Calculated properties

Calculations on AlN in P6_3mc (wurtzite, uniaxial strain perpendicular to the (11-20) plane, in-plane lattice parameters fixed) with r²SCAN (remark: past the first instability in r2SCAN) yield a volume change (at 24% tensile strain) of 24.0 %, a volume change (at 27% tensile strain) of 27.0 %, a volume change (at 30% tensile strain) of 30.0 %, a volume change (at 33% tensile strain) of 33.0 % and a volume change (at 36% tensile strain) of 36.0 %. With r²SCAN, we obtain for InP in F-43m (shear plane (111), shear direction [11-2], isotropic tension held at 2 GPa, remaining stresses relaxed, with the hydrostatically expanded crystal as the stress and strain reference) a volume change (at 21% shear strain) of -1.4 %, a volume change (at 24.5% shear strain) of -1.9 %, a volume change (at 28% shear strain) of -2.5 %, a volume change (at 31.5% shear strain) of -3.2 %, a volume change (at 35% shear strain) of -4.0 % and a volume change (at 38.5% shear strain) of -4.9 %.